DFT results

Q: What does HSE give for a Si vacancy next to O incorporated on the C sublattice (V_Si–O_C) in 3C-silicon carbide (F-43m, cubic) (3C polytype, charge +1, spin 3/2, about C3v symmetry, nucleus: O with 3 Si at 1.84 to 1.85 Å, part of the defect, 3.5 Å from the atom with the most spin) (remark: a state with opposed spins is lower; not HSE06's ground state)?
A: The isotropic hyperfine parameter a for ¹⁷O is -2.08 MHz, the electron–nuclear dipolar coupling constant T for ¹⁷O (A∥ = A_iso + 2T) is -0.71 MHz, the ¹⁷O CQ is 6.55 MHz, the quadrupolar asymmetry parameter ηQ is 0.00, the Voronoi atomic spin population ρ is 0.023 electrons and the atomic s spin population ρs (PAW sphere) is 0.001 electrons.